Calculated properties

MnZrF₆·5H₂O [No. 5]
functional: r2SCAN+U+rVV10
electron DOS mass mde: 15 m_e
Nc at 300 K: 1.5e+21 cm⁻³
energy distance to the next-lowest conduction band with the same spin orientation: 0.11 eV
density-of-states mass md* for holes: 26 m_e
Nv at 300 K: 3.3e+21 cm⁻³
splitting between the top valence band and the next same-spin band: 0.12 eV

Sc6C2NS2 [C2/m]
functional: r²SCAN
EFG tensor eigenvalue Vzz for C: 0.34 ×10²¹ V/m²
EFG asymmetry parameter η at the C site: 0.25
EFG tensor eigenvalue Vzz for N: 0.40 ×10²¹ V/m²
EFG asymmetry parameter η at the N site: 0.30
magnitude of the N quadrupole coupling constant: 0.197 MHz
N NQR frequency ν_NQR (highest line): 0.162 MHz

AgIn₈Bi₂ [No. 12]
functional: r²SCAN
unscreened plasma frequency: 5.47 eV
√⟨v_F²⟩: 8.44 ×10⁵ m/s
ρ0λ product: 14.8 ×10⁻¹⁶ Ω m²
smallest principal plasma frequency: 5.01 eV
maximum plasma frequency: 6.05 eV
figure of merit ρλ along the optimal transport axis: 13.0 ×10⁻¹⁶ Ω m²

Cs2CaRuH6 [P-3m1]
functional: r²SCAN
average atomic basin volume of cesium from Bader analysis: 41.4 Å³
average atomic basin volume of calcium from Bader analysis: 16.1 Å³
average atomic basin volume of ruthenium from Bader analysis: 18.4 Å³
average atomic basin volume of hydrogen from Bader analysis: 13.2 Å³

RbLiNbCl₆ [No. 163]
functional: r2SCAN+rVV10
spontaneous magnetization: 0.045 T

LiSGaF (LiSrGaF₆)
functional: r²SCAN
energy above hull (E_hull): 0.0 meV per atom
cohesive energy: 4.72 eV per atom
density: 3.89 g/cm3

Ti₃RhIr₂ [No. 65]
functional: r²SCAN
shortest Ti–Ir distance: 2.69 Å
shortest Ti–Rh distance: 2.69 Å

indium orthoniobate [No. 30]
functional: r²SCAN
r2SCAN-calculated gap in the absence of spin-orbit effects: 3.83 eV

BaCaN [P3m1]
functional: r2SCAN+rVV10
real part ε1 of the complex permittivity for 633 nm light: 6.8
imaginary part of the dielectric function at 633 nm: 2.1

KGd(CO₃)₂ [No. 15]
functional: r²SCAN
number of 3p electrons per potassium atom in filled states: 6.0
occupied K 3p band center relative to the valence band maximum: -11.41 eV
number of 5d electrons per gadolinium atom in filled states: 1.1
occupied Gd 5d band center relative to the valence band maximum: -4.06 eV
number of 4f electrons per gadolinium atom in filled states: 7.1
occupied Gd 4f band center relative to the valence band maximum: -2.73 eV

C₄H₆O₃ [No. 14]
functional: r2SCAN+rVV10
dE_g/dP: -102 meV/GPa
theoretical band-gap deformation potential dE_g/d ln V: 1.38 eV
theoretical slope of the minimum direct gap vs. ln(V/V0): 1.49 eV
incompressibility K: 13.6 GPa

C₁₀H₁₁N₃O₂ [No. 2]
functional: r2SCAN+rVV10 shifted to the HSE06 gap
refractive index n at 39° from [100] (λ = 589 nm): 1.53
refractive index at 589 nm for light polarized at 27° to b: 2.19
RI at 589 nm (17° from the c axis): 3.54

Sr₂Ni₃ZnGe₄ [No. 115]
functional: r²SCAN
unscreened plasma frequency: 4.68 eV
√⟨v_F²⟩: 5.64 ×10⁵ m/s
ρ0λ product: 13.2 ×10⁻¹⁶ Ω m²
smallest principal plasma frequency: 3.52 eV
maximum plasma frequency: 5.16 eV
figure of merit ρλ along the optimal transport axis: 10.9 ×10⁻¹⁶ Ω m²

Ag3HfBr8 [C222]
functional: r2SCAN+rVV10
total ms (with SOC): 0.26 μB per formula unit

Ca₄InGe₄ [No. 15]
functional: r²SCAN
elastic tensor component C11: 98.6 GPa
elastic tensor component C12: 27.8 GPa
elastic tensor component C13: 24.8 GPa
elastic tensor component C22: 102 GPa
elastic tensor component C23: 25.7 GPa
elastic tensor component C33: 101 GPa

Zr2Cu2Al [Cmmm]
functional: r²SCAN
real part ε1 of the complex permittivity for 633 nm light: -2.6
imaginary part of the dielectric function at 633 nm: 18

Zn₅Al₃ [No. 166]
functional: r²SCAN
real part ε1 of the complex permittivity for 633 nm light: -24
imaginary part of the dielectric function at 633 nm: 18

NiPdAuIn [No. 216]
functional: HSE06
theoretical band gap Eg: 0.00 eV

Tl₃CuO₂ [No. 58]
functional: HSE06
theoretical minimum direct band gap: 0.72 eV
theoretical band gap in the presence of spin-orbit coupling: 0.49 eV
theoretical lowest direct energy gap with spin–orbit effects: 0.60 eV

RaSr₃Ti₄O₁₂ [No. 123]
functional: r²SCAN
splitting of the top two valence bands: 0.00 eV

V₂AlSb₃ [No. 115]
functional: r²SCAN
N(EF): 0.22 per eV per atom

NH₄(C₂HO₄)(C₂H₂O₄)·2H₂O [No. 2]
functional: r2SCAN+rVV10
me*[010]: 2.2 m_e
electron m* at 5° relative to the a axis: 46 m_e

Rb₄ScPu₃S₈ [No. 166]
functional: r2SCAN+rVV10
mean atomic volume: 27.2 Å^3/atom

LaRh₂Al₃ [No. 191]
functional: r²SCAN
number of 5d electrons per lanthanum atom in filled states: 2.2
occupied La 5d band centre relative to EF: -2.24 eV
number of 4f electrons per lanthanum atom in filled states: 0.2
occupied La 4f band centre relative to EF: -2.05 eV
number of 4d electrons per rhodium atom in filled states: 8.4
occupied Rh 4d band centre relative to EF: -2.64 eV

C₂₆H₃₉Cl₂DyN₂O₄ [No. 5]
functional: r2SCAN+rVV10
remark: 4f levels left out
theoretical minimum direct band gap: 3.01 eV

LaAuOTe [No. 129]
functional: r2SCAN shifted to the HSE06 gap
ordinary refractive index at 589 nm: 3.47
refractive index along the c axis at 589 nm: 3.59

TlAgPuBr₆ [No. 163]
functional: r2SCAN+rVV10
c-axis electron effective mass: 29 m_e

ZnSiP [C2/m]
functional: HSE06
theoretical minimum direct band gap: 0.84 eV
theoretical band gap in the presence of spin-orbit coupling: 0.37 eV
theoretical lowest direct energy gap with spin–orbit effects: 0.83 eV

KTlAl₂I₈ [No. 148]
functional: r2SCAN+rVV10
mean atomic volume: 42.6 Å^3/atom

NiCoFeO₄ [No. 74]
functional: r2SCAN+U
number of 2p electrons per oxygen atom in filled states: 5.1
occupied O 2p band center relative to the valence band maximum: -3.89 eV

CaPbMnCl6 [P-31c]
functional: HSE06
theoretical minimum direct band gap: 4.71 eV
theoretical band gap in the presence of spin-orbit coupling: 3.82 eV

TiRuSi [P-62m]
functional: r²SCAN
shortest Ru–Si distance: 2.40 Å
shortest Ti–Si distance: 2.62 Å